Simulation summary

gas-phase reaction Ge(NEtMe)2 → Ge(NEtMe) + NEtMe | r2SCAN-D4//PBE0-D3(BJ) (remark: not checked against measurements) | reaction enthalpy for bond cleavage at 298 K: 264.6 kJ mol⁻¹